Computed values

crystal, symmetry, functional, result
NdAl3(BO3)4, R32, r2SCAN, elastic constant C11 400 GPa; elastic constant C12 210 GPa; elastic constant C13 104 GPa; elastic constant C33 257 GPa; elastic constant C44 74.5 GPa; elastic constant C14 22.6 GPa
CsCl-type strontium telluride, Pm3̄m, r²SCAN+rVV10, elastic constant C11 111 GPa; elastic constant C12 5.0 GPa; elastic constant C44 5.4 GPa
Rh₂PdGa₃, P4/mmm, r2SCAN, elastic constant C11 292 GPa; elastic constant C12 106 GPa; elastic constant C13 172 GPa; elastic constant C33 204 GPa; elastic constant C44 60.3 GPa; elastic constant C66 55.2 GPa
palladium ditelluride (PdTe₂), Cmc2₁, r²SCAN+rVV10, elastic constant C11 100 GPa; elastic constant C12 49.4 GPa; elastic constant C13 29.2 GPa; elastic constant C22 101 GPa; elastic constant C23 29.2 GPa; elastic constant C33 55.0 GPa
Ba₃La₂YTe₆, C2/m, r²SCAN+rVV10, elastic constant C46 18.9 GPa
C₂₀H₂₄CuN₂O₄, P1̄, r²SCAN+rVV10, elastic constant C45 -4.0 GPa; elastic constant C46 -1.7 GPa; elastic constant C56 2.7 GPa
Ta₄VRu₃, Pmmm, r2SCAN, elastic constant C11 386 GPa; elastic constant C12 196 GPa; elastic constant C13 180 GPa; elastic constant C22 382 GPa; elastic constant C23 205 GPa; elastic constant C33 391 GPa
Ba₂TiSe₃S, Immm, r²SCAN+rVV10, elastic constant C44 20.8 GPa; elastic constant C55 19.0 GPa; elastic constant C66 35.2 GPa
W2Mo5, C2/m, r2SCAN, elastic constant C46 0.1 GPa
Ca₃Cr₂Ti₃O₁₂, Ia3̄d, r²SCAN+U, elastic constant C11 241 GPa; elastic constant C12 78.4 GPa; elastic constant C44 62.1 GPa
Bi₂WO₄(TeO₃)₂, C2/c, r²SCAN+rVV10, elastic constant C46 -17.7 GPa
TiNb4V, P-1, r2SCAN, elastic constant C11 176 GPa; elastic constant C12 114 GPa; elastic constant C13 99.5 GPa; elastic constant C22 194 GPa; elastic constant C23 125 GPa; elastic constant C33 171 GPa
Zr₃NiIr₂Zn₂In, Amm2, r2SCAN, elastic constant C11 169 GPa; elastic constant C12 137 GPa; elastic constant C13 131 GPa; elastic constant C22 235 GPa; elastic constant C23 108 GPa; elastic constant C33 240 GPa
ZrRhPdAu, Pmmm, r2SCAN, elastic constant C44 105 GPa; elastic constant C55 104 GPa; elastic constant C66 114 GPa
MgMnV5O12, P1, r²SCAN+U, elastic constant C11 144 GPa; elastic constant C12 72.7 GPa; elastic constant C13 58.2 GPa; elastic constant C22 183 GPa; elastic constant C23 69.5 GPa; elastic constant C33 142 GPa
TiW₃B₄, Pmm2, r2SCAN, elastic constant C11 623 GPa; elastic constant C12 194 GPa; elastic constant C13 171 GPa; elastic constant C22 548 GPa; elastic constant C23 213 GPa; elastic constant C33 605 GPa
Dy2Al3Ge4, Cmce, r2SCAN, elastic constant C11 101 GPa; elastic constant C12 53.8 GPa; elastic constant C13 68.7 GPa; elastic constant C22 161 GPa; elastic constant C23 61.3 GPa; elastic constant C33 133 GPa
Cr₄Al₁₁, P1̄, r2SCAN, elastic constant C44 67.6 GPa; elastic constant C55 81.6 GPa; elastic constant C66 72.0 GPa; elastic constant C14 4.2 GPa; elastic constant C15 -2.4 GPa; elastic constant C16 -27.4 GPa
ATO-type aluminum phosphate, -, r2SCAN, elastic constant C11 41.6 GPa; elastic constant C12 20.7 GPa; elastic constant C13 -2.8 GPa; elastic constant C33 52.9 GPa; elastic constant C44 19.9 GPa; elastic constant C14 8.7 GPa
Ac(HF)(BF4)2F, P21/m, r2SCAN, elastic constant C46 8.2 GPa
tin ditelluride (SnTe₂), P2₁/m, r²SCAN+rVV10, elastic constant C46 10.7 GPa
Ti₂CrCo, P4/mmm, r2SCAN, elastic constant C11 284 GPa; elastic constant C12 76.3 GPa; elastic constant C13 81.0 GPa; elastic constant C33 250 GPa; elastic constant C44 91.0 GPa; elastic constant C66 79.7 GPa
NaHg₂O₂I, P6₂22, r2SCAN, elastic constant C11 88.9 GPa; elastic constant C12 49.4 GPa; elastic constant C13 13.7 GPa; elastic constant C33 46.6 GPa; elastic constant C44 4.7 GPa
Mg₆InSn₅, Immm, r2SCAN, elastic constant C44 11.2 GPa; elastic constant C55 18.9 GPa; elastic constant C66 11.6 GPa
V₃ZnC₂, P6₃/mmc, r2SCAN, elastic constant C11 416 GPa; elastic constant C12 92.2 GPa; elastic constant C13 114 GPa; elastic constant C33 297 GPa; elastic constant C44 128 GPa
Ca₂LaIr, Cmcm, r²SCAN+rVV10, elastic constant C44 12.8 GPa; elastic constant C55 20.6 GPa; elastic constant C66 18.3 GPa
Y₂AgZn₂, C2/m, r2SCAN, elastic constant C46 6.8 GPa
NiCr₂Te₆, P3̄1m, r²SCAN+rVV10, elastic constant C11 72.2 GPa; elastic constant C12 34.2 GPa; elastic constant C13 28.2 GPa; elastic constant C33 36.5 GPa; elastic constant C44 7.1 GPa; elastic constant C15 4.5 GPa
VFeRuPt, Pmmm, r2SCAN, elastic constant C44 162 GPa; elastic constant C55 162 GPa; elastic constant C66 139 GPa
HfPd₄Al₃, R3̄m, r2SCAN, elastic constant C11 233 GPa; elastic constant C12 135 GPa; elastic constant C13 138 GPa; elastic constant C33 219 GPa; elastic constant C44 40.2 GPa; elastic constant C14 -27.2 GPa
SrAgAu2In, I-4m2, r2SCAN, elastic constant C11 78.7 GPa; elastic constant C12 59.0 GPa; elastic constant C13 63.7 GPa; elastic constant C33 114 GPa; elastic constant C44 22.0 GPa; elastic constant C66 20.1 GPa
Li6Zn3(BO3)4, P-1, r2SCAN, elastic constant C44 43.5 GPa; elastic constant C55 58.6 GPa; elastic constant C66 38.8 GPa; elastic constant C14 -16.6 GPa; elastic constant C15 2.9 GPa; elastic constant C16 4.3 GPa